Calculated properties

BaTiO3 (P4mm), tetragonal perovskite structure, in tension along [110], other stresses relaxed | r²SCAN (remark: in r2SCAN the structure is unstable, or nearly so, even before it's strained) | separation of the barium–oxygen neighbours most extended by the load at 42.5% applied tensile strain: 4.002 Å | separation of the barium–oxygen neighbours most extended by the load at 45% applied tensile strain: 4.072 Å | separation of the barium–oxygen neighbours most extended by the load at 47.5% applied tensile strain: 4.142 Å | separation of the barium–oxygen neighbours most extended by the load at 50% applied tensile strain: 4.212 Å | separation of the barium–oxygen neighbours most extended by the load at 52.5% applied tensile strain: 4.283 Å